DFT results

ordered In$_{0.8}$Al$_{0.2}$P$_{0.8}$Sb$_{0.2}$ (space group Imm2), neutral lithium at an interstitial site (Li$_\text{i}$), 30-atom cell, from the pure elements by DFT-PBEsol -> formation energy 0.0 eV
IrPt$_{2}$Ni$_{3}$Al$_{6}$ (space group P4mm), neutral platinum vacancy (V$_\text{Pt}$) (next to 8 Al, 1 Ni and 5 Pt), 48-atom cell, from the pure elements by optB86b-vdW (remark: doubtful: it includes the strain energy of another functional's geometry) -> formation energy 1.2 eV
Fr$_{2}$NaTlCl$_{6}$ (space group Fm$\bar{3}$m), neutral antisite sodium on the thallium sublattice (Na$_\text{Tl}$), 40-atom cell, from the pure elements by DFT-r2SCAN (remark: doubtful: the cell's symmetry or starting geometry may have kept it from a lower structure) -> formation energy 1.8 eV
Y$_{3}$Si$_{2}$ (space group P4/mbm), neutral helium at an interstitial site (He$_\text{i}$), 30-atom cell, Y-rich by r2SCAN+rVV10 -> formation energy 1.8 eV